First-principles data

harmonic transition-state theory on optB88-vdW//rev-vdW-DF2 predicts that the elementary step BH2F* + * → BH2* + F* on Ru(0001) (remark: the same calculation in rev-vdW-DF2 missed its lab check on barriers) has a 300 °C reverse rate constant per site at unit coverages, log10(k/s⁻¹) of 9.1 and a log10 of the probability of reaction per surface impingement from the gas at 300 °C of 0.0.

harmonic transition-state theory on r2SCAN+rVV10//rev-vdW-DF2 gives Mo(C2H5)Cl3* → MoCl3* + C2H5* on Mo(110) (remark: the same calculation in rev-vdW-DF2 missed its lab check on barriers; only an estimate, as no saddle converged) a 300 °C reverse rate constant per site at unit coverages, log10(k/s⁻¹) of 13.0.

harmonic transition-state theory on RPBE//rev-vdW-DF2 gives SiI3N(C(CH3)(NCH(CH3)2))(CH(CH3)2)* → SiI2N(C(CH3)(NCH(CH3)2))(CH(CH3)2)* + I* on Si-terminated CoSi2(111) a 300 °C reverse rate constant per site at unit coverages, log10(k/s⁻¹) of -0.4 and a log10 of the probability of reaction per surface impingement from the gas at 300 °C of -20.2.

harmonic transition-state theory on RPBE//rev-vdW-DF2 gives the surface step MoO2Br2* + SiCl3* → MoO2Br* + SiBrCl3* on the silicon-terminated (112) face of tetragonal MoSi2 (remark: the surface itself rearranges; further bonds break past the saddle) a 300 °C reverse rate constant per site at unit coverages, log10(k/s⁻¹) of 4.5.

harmonic transition-state theory on rev-vdW-DF2 predicts that the elementary step *Co(tmeda)Cl2 + *AlCl2 → *Co(tmeda)Cl + *AlCl3 on CoAl(110) (Al/Co-terminated) (tmeda: tetramethylethylenediamine) (remark: this method missed its lab check on barriers; a lower minimum than the products' lies just after the saddle; only an estimate, as no saddle converged) has a 300 °C reverse rate constant per site at unit coverages, log10(k/s⁻¹) of 8.4.

harmonic transition-state theory on rev-vdW-DF2 predicts that the reaction Al(acac)(CH3)2* → Al(acac)(CH3)* + CH3* on Rh(111) (acac: acetylacetonate) (remark: this method missed its lab check on barriers) has a 300 °C reverse rate constant per site at unit coverages, log10(k/s⁻¹) of 8.6 and a log10 of the probability of reaction per surface impingement from the gas at 300 °C of 0.0.

harmonic transition-state theory on optB88-vdW//rev-vdW-DF2 gives the reaction WI2* → WI* + I* on W(110) (remark: the same calculation in rev-vdW-DF2 missed its lab check on barriers; a pose with a barely broken bond is lower; a lower minimum than the products' lies just after the saddle; the path may not begin at the reactant's pose) a 300 °C reverse rate constant per site at unit coverages, log10(k/s⁻¹) of 10.1.

harmonic transition-state theory on rev-vdW-DF2 predicts that the reaction Ti(N(CH3)2)2Cl2* + Al(N(CH3)2)2* → Al(N(CH3)2)2Cl* + Ti(N(CH3)2)2Cl* on Al-terminated γ-TiAl(110) (remark: this method missed its lab check on barriers; close to its periodic image, so may depend on the cell's size) has a 300 °C reverse rate constant per site at unit coverages, log10(k/s⁻¹) of 7.0.

harmonic transition-state theory on optB88-vdW//rev-vdW-DF2 predicts that the reaction Ti(CH3CH(CH3)O)3N* → Ti(CH3CH(CH3)O)3* + N* on N/Ti-terminated TiN(100) (remark: the same calculation in rev-vdW-DF2 missed its lab check on barriers; the saddle has no imaginary mode on a rigid slab; a lower minimum than the products' lies just after the saddle) has a 300 °C reverse rate constant per site at unit coverages, log10(k/s⁻¹) of 11.9.

harmonic transition-state theory on optB88-vdW//rev-vdW-DF2 gives the surface step SiH3SiH2(ads) → SiH3(ads) + SiH2(ads) on CsCl-structured RuSi(110) with mixed Ru/Si termination (remark: the same calculation in rev-vdW-DF2 missed its lab check on barriers) a 300 °C reverse rate constant per site at unit coverages, log10(k/s⁻¹) of 7.8.

harmonic transition-state theory on rev-vdW-DF2 gives Ni(CO)3* → Ni(CO)2* + CO* on Ni(111) (remark: this method missed its lab check on barriers; no saddle was found on the path; a reactant or product has no intact minimum) a 300 °C reverse rate constant per site at unit coverages, log10(k/s⁻¹) of 11.8.

harmonic transition-state theory on rev-vdW-DF2 predicts that the reaction Si2H6(a) → SiH3SiH2(a) + H(a) on RhSi(011) in the MnP structure with Si termination (axes b < a < c) (remark: this method missed its lab check on barriers; an adsorbate has partly split; no saddle, as the path falls straight to the products) has a 300 °C reverse rate constant per site at unit coverages, log10(k/s⁻¹) of 3.8.

harmonic transition-state theory on optB88-vdW//rev-vdW-DF2 predicts that the dissociation step *P2 → 2 *P on the (110) facet of RhAl terminated by both Al and Rh (remark: the same calculation in rev-vdW-DF2 missed its lab check on barriers) has a 300 °C reverse rate constant per site at unit coverages, log10(k/s⁻¹) of 8.1.

harmonic transition-state theory on RPBE//rev-vdW-DF2 predicts that the reaction MoO(HCl)NCl3* → MoONCl3* + HCl* on Mo/N-terminated β-Mo2N(001) (remark: a lower minimum than the products' lies just after the saddle; only an estimate, as no saddle converged) has a 300 °C reverse rate constant per site at unit coverages, log10(k/s⁻¹) of 12.1.

harmonic transition-state theory on r2SCAN+rVV10//rev-vdW-DF2 gives the reaction Ir(C2H4)(Cp)* → Ir(C2H4)* + (Cp)* on Ir(211) (remark: the same calculation in rev-vdW-DF2 missed its lab check on barriers; no saddle, as the path falls straight to the products) a 300 °C reverse rate constant per site at unit coverages, log10(k/s⁻¹) of 2.7.

harmonic transition-state theory on optB88-vdW//rev-vdW-DF2 predicts that the surface reaction cyclo[CH(SiI)CHCHCHCH](ads) → Cp(ads) + SiI(ads) on Si-terminated IrSi(011) in the b < a < c setting (remark: the same calculation in rev-vdW-DF2 missed its lab check on barriers; an adsorbate has partly split; no saddle, as the path falls straight to the products; further bonds break past the saddle) has a 300 °C reverse rate constant per site at unit coverages, log10(k/s⁻¹) of 11.1.

harmonic transition-state theory on r2SCAN+rVV10//rev-vdW-DF2 gives H–I bond scission of HI* to H* + I* over the Hf/N termination of HfN(100) (remark: the same calculation in rev-vdW-DF2 missed its lab check on barriers; the program warned about an electronic state; probably too high; no saddle, as the path falls straight to the products; a reactant or product has no intact minimum) a 300 °C reverse rate constant per site at unit coverages, log10(k/s⁻¹) of -10.4.

harmonic transition-state theory on rev-vdW-DF2 predicts that the reaction CuH* + H* → Cu* + H2* on Al-terminated θ-CuAl2(001) (remark: this method missed its lab check on barriers; the surface itself rearranges; the saddle is only one stage's, and another may be higher; DFT didn't follow the whole path) has a 300 °C reverse rate constant per site at unit coverages, log10(k/s⁻¹) of 8.1.

harmonic transition-state theory on RPBE//rev-vdW-DF2 predicts that the splitting of Ru(PF3)4* into Ru(PF3)3* and PF3* on the RuAl(100) surface with aluminum as the outermost layer (remark: an adsorbate has partly split) has a 300 °C reverse rate constant per site at unit coverages, log10(k/s⁻¹) of -15.7.

harmonic transition-state theory on optB88-vdW//rev-vdW-DF2 gives the reaction W(CH2)(CH3)* → W(CH3)* + CH2* on Si-terminated tetragonal WSi2(112) (remark: the same calculation in rev-vdW-DF2 missed its lab check on barriers; the surface itself rearranges) a 300 °C reverse rate constant per site at unit coverages, log10(k/s⁻¹) of 4.2.

harmonic transition-state theory on r2SCAN+rVV10//rev-vdW-DF2 gives the reaction SiI* → I* + Si* on Si/Ti-terminated C54-TiSi2(131) (axes a < b < c) (remark: the same calculation in rev-vdW-DF2 missed its lab check on barriers) a 300 °C reverse rate constant per site at unit coverages, log10(k/s⁻¹) of -1.6.

harmonic transition-state theory on optB88-vdW//rev-vdW-DF2 predicts that SiI* dissociation to I* + Si* over Si-terminated NbSi2(10-12) (remark: the same calculation in rev-vdW-DF2 missed its lab check on barriers; the saddle is mainly another motion than the bond's breaking) has a 300 °C reverse rate constant per site at unit coverages, log10(k/s⁻¹) of 6.0.

harmonic transition-state theory on optB88-vdW//rev-vdW-DF2 gives the H-loss step CHOH* → COH* + H* on the ScSi(010) slab (Sc/Si-terminated, bulk cell edges c < a < b) (remark: the same calculation in rev-vdW-DF2 missed its lab check on barriers; the program warned about an electronic state) a 300 °C reverse rate constant per site at unit coverages, log10(k/s⁻¹) of 4.6.

harmonic transition-state theory on RPBE//rev-vdW-DF2 gives the splitting of Mo(CO)5* into Mo(CO)4* and CO* on the Mo3Si(110) surface with silicon as the outermost layer (remark: the saddle is mainly another motion than the bond's breaking) a 300 °C reverse rate constant per site at unit coverages, log10(k/s⁻¹) of 0.7.

harmonic transition-state theory on rev-vdW-DF2 predicts that Al(CH3)3I(ads) → Al(CH3)2I(ads) + CH3(ads) on mixed-terminated (Al/Sc) Al3Sc(111) (remark: this method missed its lab check on barriers; no saddle, as the path falls straight to the products) has a 300 °C reverse rate constant per site at unit coverages, log10(k/s⁻¹) of 5.5.

harmonic transition-state theory on r2SCAN+rVV10//rev-vdW-DF2 predicts that surface decomposition of CH3NCH* to CH2NCH* + H* on the Si termination of NiSi2(111) (remark: the same calculation in rev-vdW-DF2 missed its lab check on barriers; the surface itself rearranges) has a 300 °C reverse rate constant per site at unit coverages, log10(k/s⁻¹) of 6.2.

harmonic transition-state theory on r2SCAN+rVV10//rev-vdW-DF2 predicts that the decomposition of adsorbed Ti(CH3CH(CH2)CH3)Cl3 into adsorbed TiCl3 and adsorbed CH3CH(CH2)CH3 on the Al-terminated (110) surface of Al3Ti (remark: the same calculation in rev-vdW-DF2 missed its lab check on barriers; may include the slab's own magnetism) has a 300 °C reverse rate constant per site at unit coverages, log10(k/s⁻¹) of 10.3.

harmonic transition-state theory on r2SCAN+rVV10//rev-vdW-DF2 predicts that the reaction CHCHCHCHCH* → CHCHCHCCH* + H* on Ni/Si-terminated NiSi(010) (axes b < a < c) (remark: the same calculation in rev-vdW-DF2 missed its lab check on barriers) has a 300 °C reverse rate constant per site at unit coverages, log10(k/s⁻¹) of 1.6.

harmonic transition-state theory on optB88-vdW//rev-vdW-DF2 predicts that SiI* dissociation to I* + Si* over Si-terminated TaSi2(10-12) (remark: the same calculation in rev-vdW-DF2 missed its lab check on barriers; the surface itself rearranges; the saddle is mainly another motion than the bond's breaking) has a 300 °C reverse rate constant per site at unit coverages, log10(k/s⁻¹) of 5.3.

harmonic transition-state theory on RPBE//rev-vdW-DF2 gives the reaction SiClI2* → SiI2* + Cl* on Si-terminated PtSi(011) (axes b < a < c) (remark: an earlier saddle may be higher; further bonds break past the saddle) a 300 °C reverse rate constant per site at unit coverages, log10(k/s⁻¹) of 9.3.

harmonic transition-state theory on r2SCAN+rVV10//rev-vdW-DF2 predicts that the reaction SiCl3N(C(CH3)(NCH3))(CH3)* → Me-amd* + SiCl3* on Co/Si-terminated CoSi(100) (Me-amd: N,N'-dimethylacetamidinate) (remark: the same calculation in rev-vdW-DF2 missed its lab check on barriers; DFT didn't follow the whole path; the slab's lower magnetic state isn't used) has a 300 °C reverse rate constant per site at unit coverages, log10(k/s⁻¹) of -4.8 and a log10 of the probability of reaction per surface impingement from the gas at 300 °C of 0.0.

harmonic transition-state theory on r2SCAN+rVV10//rev-vdW-DF2 gives Co(CH2CHCH2)(CO)2* → Co(CH2CHCH2)(CO)* + CO* on Co(0001) (remark: the same calculation in rev-vdW-DF2 missed its lab check on barriers; the saddle has no imaginary mode on a rigid slab; its magnetic state may differ from rev-vdW-DF2's) a 300 °C reverse rate constant per site at unit coverages, log10(k/s⁻¹) of 10.6.